The (11-20) surface of AgAlS2 (space group R-3m) (12.3 Å film) was studied in vdW-DF2, where its ionization energy equals 6.2 eV.
Within DFT (PBEsol), a neutral tin vacancy (site 1 of 3) in BaSn5Te6 (space group C2/m, no. 12) (36-atom cell) is found to have a calculated widest gap near the Fermi level of 0.488 eV and a calculated gap between filled and empty levels of 0.000 eV.
Tin on the gallium site in Ca2InGaN2 (space group P4mm, no. 99) (1 in 4) was studied in r2SCAN meta-GGA, where its substitution energy equals 0.7 eV.
Within r2SCAN meta-GGA, a neutral Cu vacancy in La2CuAl3 (space group P63/mmc) (36-atom cell, from the pure elements) is found to have a defect formation energy of 1.6 eV.
Within HISS, CaY2As2(100) surface (space group P4/mbm, no. 127) (11.6 Å film) is found to have a density of states within about 0.2 eV of the Fermi level of 0.102 states/eV per atom.
Ag5Cu4(10-10) surface (space group P-3m1, no. 164) (9.6 Å film) was studied in HSE06 hybrid DFT, where its density of states within about 0.2 eV of the Fermi level equals 0.246 states/eV per atom.
Within HSE12s, Sc2Ti2BiSb (space group I4mm, no. 107) is found to have a density of states within about 0.4 eV of the Fermi level of 0.871 states/eV per atom.
Within vdW-DF3-opt1, ZrMo2Se4Te2 (space group Cm, no. 8) is found to have a calculated band gap of 0.0 eV.
V substituting for Cr (14-fold site) in Cr (space group Pm-3n) (1 in 32) was studied in HSE06 hybrid DFT, where its density of states within about 0.4 eV of the Fermi level equals 0.411 states/eV per atom.
Ba2Au5Sb2As (space group P-4m2, no. 115) was studied in r2SCAN meta-GGA (remark: doubtful: the cell and its end members may not have kept one structure), where its energy of mixing from Ba2Au5As3 and Ba2Au5Sb3 in the P-4m2 structure equals -37.26 meV/atom.
Within HSE06 hybrid DFT, a (100)-oriented film of Ca2MgPt2 (about 9 Å thick, with Ba for the outermost Ca) (remark: doubtful) is found to have a density of states within about 0.2 eV of the Fermi level of 0.397 states/eV per atom.
Within DFT (PBEsol), Cr2O3(010) surface (space group Immm, no. 71) (5.8 Å film) (remark: not the ground state) is found to have a largest spin moment on one atom of 2.885 μB.
Within HISS, a neutral titanium vacancy (site 1 of 2) in Ti2Ta2CoAl7 (space group Imm2, no. 44) (24-atom cell) is found to have a density of states within about 0.4 eV of the Fermi level of 0.287 states/eV per atom, a spin polarisation near the Fermi level of 2.87 %, a net spin moment of the cell of 2.966 μB and a largest spin moment on one atom of 1.903 μB.
A (11-20)-oriented film of BaAuGa2 (about 9 Å thick (on the ordered crystal's own axes)) was studied in SCAN+rVV10, where its density of states within about 0.2 eV of the Fermi level equals 0.484 states/eV per atom.
Within DFT (PBEsol), lead on the silver site in Sr3CaAg4 (space group P4/mmm, no. 123) (1 in 16) is found to have a substitution energy of -0.8 eV.
A (001) film of LuVO4 (about 8 Å thick (on the ordered crystal's own axes), with S for the outermost O) was studied in HSE12s, where its calculated smallest direct gap equals 1.982 eV.